| compound | symmetry | system | theory | remark | result |
|---|---|---|---|---|---|
| O-loss channel forming RuH⁻ in DEA to gaseous Ru(O)H | - | - | B2GP-PLYP-D3(BJ)//ωB97X-D3(BJ) | not checked against measurements | thermochemical threshold energy at 0 K 4.60 eV |
| pristine RuAl(110) | - | C atom (bonded to 2 O, and to Ru of the surface) of intact adsorbed CO2, coverage 1.00 per nm² | RPBE ΔSCF on r2SCAN+rVV10 geometries | its lab check passed, but had no case like this | core-level C 1s binding energy (from the Fermi level, calibrated to one measured line) 286.85 eV |
| the aqueous cleavage of the Si-N bond of Si(NH2)3-NHSiH3 (a cluster model of silicon nitride) by F⁻ with NH4⁺ | - | 3 further explicit waters, etchant at 1 mol/L, its parts already together, associative path | ωB97M-V/C-PCM//B3LYP-D4 | this method missed its lab check; in ωB97M-V/SMD it lies below a neighboring minimum, so is no barrier from that side | Gibbs energy of the third transition state relative to the separated reactants (Si-N breaks, 25 °C) 27.4 kJ/mol |
| Al2Cu | I4/mcm | isolated 0.57 nm thick (110) slab, 5 atomic layers, both faces Al-terminated and cut 1.35 Å above the next Al layer | r2SCAN meta-GGA | not checked against measurements | excess energy over the bulk crystal (0 K, surplus atoms referred to Al metal) 0.353 eV/atom; excess energy per nominal surface area (0 K, surplus atoms referred to Al metal) 1.11 J/m² |